DFT results

Compound & Space group & Case & Functional & Remark & Result \\
\hline
Hf$_{2}$Ge & I4/mcm & ε$_{biax}$ = -3% in the (001) plane & HISS & without LO-TO splitting & highest phonon wavenumber at q = 0 (without LO–TO splitting) 261 cm⁻¹ \\
BaGa$_{2}$O$_{4}$ (barium gallate) & P2$_{1}$ & - & r2SCAN & without LO-TO splitting & highest phonon wavenumber at q = 0 (without LO–TO splitting) 795 cm⁻¹ \\
Zn$_{4}$RhNi & I4/mmm & - & HSE06 & - & minimum optical phonon frequency ω$_{min}$ at the Γ point (imaginary modes negative) 46.69 cm⁻¹ \\
La$_{2}$Co$_{3}$AgSi$_{4}$ & C222 & - & r2SCAN & - & theoretical density 6.550 g/cm³; average nearest-neighbor distance ⟨d$_{NN}$⟩ 2.485 Å; a-axis length 5.892 Å; lattice parameter b 9.872 Å; c lattice constant 5.883 Å; average distance between Ag and its 4 nearest neighbours 2.524 Å \\
stannite Cu$_{2}$ZnSiTe$_{4}$ & I$\bar{4}$2m & 6 GPa & PET-OMat-S (machine-learned potential) & - & minimum optical phonon frequency ω$_{min}$ at the Γ point (imaginary modes negative) 39.58 cm⁻¹ \\
Sr$_{2}$BiTaO$_{6}$ & C2/m & - & PBEsol & - & hole effective mass (harmonic mean over directions) 0.492 m₀; G$_{H}$ 52.04 GPa; E$_{VRH}$ 138.4 GPa; maximum zone-centre vibrational frequency of the computational cell 752.4 cm⁻¹; Poisson's ratio (Hill) 0.330; longitudinal acoustic velocity (polycrystalline average) 5.226 km s⁻¹ \\
rhombohedral Ba2AuN & R3m & - & PBEsol & - & average volume per atom 27 Å³/atom \\
Cd3Sn3Bi2AsSb3 & Cm & - & HSE06 & - & density of states N(E) averaged over approximately E$_{F}$ ± 0.4 eV 0.144 states/eV per atom; enthalpy of mixing ΔH$_{mix}$ from the R3m end members CdSnAsSb and CdSnBiSb -2.357 meV atom⁻¹ \\
NbRu2CN2 & Amm2 & - & HISS+SOC & - & density of states N(E) averaged over approximately E$_{F}$ ± 0.2 eV 0.250 states/eV per atom \\
Ga$_{2}$Al$_{2}$As$_{3}$Bi & R3m & - & SCAN & - & density of states N(E) averaged over approximately E$_{F}$ ± 0.2 eV 0.044 states/eV per atom \\
MnRu$_{2}$Al & R$\bar{3}$m & - & r2SCAN & - & a-axis length 4.208 Å; c lattice constant 10.28 Å; theoretical density 8.976 g/cm³; average nearest-neighbor distance ⟨d$_{NN}$⟩ 2.570 Å \\
BaCaCd$_{2}$Ag$_{2}$ & P$\bar{3}$m1 & - & r2SCAN+SOC & - & E$_{f}$ -0.3 eV/atom \\
MgHgZnSe$_{3}$ & P3m1 & - & HSE06 & - & average volume per atom 26 Å³/atom \\
Ta$_{2}$WRu & Fm$\bar{3}$m & - & r2SCAN & - & E$_{f}$ -0.3 eV/atom \\
YTi$_{2}$InC & P4/mmm & - & PBEsol+DMFT & - & largest long-lived d-shell local moment in the paramagnetic state 0.298 Bohr magnetons; max. d-shell μ$_{inst}$ 1.611 Bohr magnetons; effective mass enhancement 1.322 \\
MgTiCuZn & F$\bar{4}$3m & - & PBEsol & - & c$_{44}$ 89.04 GPa; Poisson's ratio (Hill) 0.269; longitudinal acoustic velocity (polycrystalline average) 5.629 km s⁻¹; polycrystalline transverse sound velocity 3.166 km s⁻¹; Debye temperature derived from elastic moduli 426.9 K \\
Ba$_{2}$CaV$_{2}$O$_{8}$ & R$\bar{3}$m & - & PBEsol & - & theoretical band-gap energy 3.7 eV \\
Ba$_{2}$TiTaO$_{6}$ & P4/mmm & - & r2SCAN & - & e-ph resistivity at 300 K (I ∥ ab) 18.89 uOhm cm; c-axis ρ$_{e}$-ph at 300 K 21.37 uOhm cm; λ$_{ep}$ 0.196; electron mean free path (EMFP) at 300 K 11.21 nm \\
CuPbAsO$_{4}$ & P$\bar{1}$ & ε$_{biax}$ = +0.75% in the (001) plane & r2SCAN & - & average nearest-neighbor distance ⟨d$_{NN}$⟩ 1.811 Å; distance from arsenic to the furthest atom in its first coordination sphere 1.710 Å \\
CdInAlSe$_{3}$Te & P1 & - & r2SCAN & - & hole effective mass (harmonic mean over directions) 0.352 m₀ \\
Sr2IrNi2 & Immm & - & PBEsol & without LO-TO splitting & highest phonon wavenumber at q = 0 (without LO–TO splitting) 228 cm⁻¹ \\
LiGaSe$_{2}$ (lithium gallium selenide) & I$\bar{4}$2d & - & r2SCAN & - & minimum optical phonon frequency ω$_{min}$ at the Γ point (imaginary modes negative) 76.11 cm⁻¹; one-third of the trace of the high-frequency dielectric tensor 5.331; direction-averaged n(0) 2.309; linear birefringence (e-ray index minus o-ray index) 0.085 \\
AlBNP & P3m1 & at 15 GPa & HSE06 & - & theoretical E$_{g}$ (direct) 2.564 eV \\
TaRuPt4 & F-43m & on the lattice of TaRuNi4 & PBEsol & - & density of states N(E) averaged over approximately E$_{F}$ ± 0.2 eV 0.765 states/eV per atom \\
Y$_{2}$ScInN$_{4}$ & Pmm2 & -3.6% strain applied along the [001] axis & r2SCAN & - & distance from yttrium to the furthest atom in its first coordination sphere 2.424 Å; average strain perpendicular to the loading direction 0.811 % \\
Ga2Al3P2Sb3 & R3m & at 1.5 GPa & HSE06 & without LO-TO splitting & highest phonon wavenumber at q = 0 (without LO–TO splitting) 397 cm⁻¹ \\
In$_{4}$AlAs$_{3}$Sb$_{2}$ & R3m & - & TM & - & density of states N(E) averaged over approximately E$_{F}$ ± 0.2 eV 0.035 states/eV per atom \\
Li$_{2}$AlGaI$_{8}$ & C2 & - & HSEsol & - & theoretical band-gap energy 3.7 eV \\
Pb3MgGeTe5 & R3m & - & r2SCAN & - & theoretical density 7.159 g/cm³; average nearest-neighbor distance ⟨d$_{NN}$⟩ 3.111 Å; a-axis length 4.448 Å; c lattice constant 55.10 Å; ⟨d⟩ from the Ge site to its 6 NNs 3.037 Å \\
MgLaZnIn & F$\bar{4}$3m & - & r2SCAN & - & E$_{f}$ -0.4 eV/atom \\
BaMnGa2Ge & P4/mmm & +2.4% biaxial strain in the (100) plane & AM05 & - & density of states N(E) averaged over approximately E$_{F}$ ± 0.2 eV 0.444 states/eV per atom; E$_{strain}$ 15.33 meV atom⁻¹; direction-averaged in-plane stress σ$_{ip}$ (positive for tension) 4.767 GPa \\
In$_{2}$GaN$_{3}$ & P$\bar{3}$m1 & 10 GPa & r2SCAN & without LO-TO splitting & highest phonon wavenumber at q = 0 (without LO–TO splitting) 625 cm⁻¹ \\